DFT results

Within PBEsol on HSE06 geometries, interstitial B in diamond cubic Si (Fd-3m) (charge 0, spin 1/2, about Cs symmetry, nucleus: Si with 1 B at 2.02 Å and 3 Si at 2.35 to 2.38 Å, 2.02 Å from the atom with the most spin) (remark: this charge is never the stable one) is found to have a net spin within the atom's Voronoi cell of 0.015 electrons.
Ru_Hf in baddeleyite-type hafnium dioxide (charge +2, spin 1, about C1 symmetry, nucleus: Ru with 7 O at 1.85 to 2.13 Å, part of the defect and with the most spin) was studied in PBEsol on HSE06 geometries, where its net spin within the atom's Voronoi cell equals 1.168 electrons.
The (F_C + F_i) complex in 4H-carborundum (P6_3mc, hexagonal) (4H polytype, charge +1, spin 1/2, on the quasi-cubic site of C, about C1 symmetry, nucleus: Si with 4 C at 1.89 to 1.91 Å, 3.26 Å from the atom with the most spin) was studied in HSE06 hybrid DFT (remark: probably depends on the cell's size), where its net spin within the atom's Voronoi cell equals 0.017 electrons, its site-projected net spin of s character (PAW sphere) equals 0.014 electrons, its local p-channel spin population (PAW-sphere projection) equals 0.001 electrons and its d-orbital spin population in the atom's PAW sphere equals 0.001 electrons.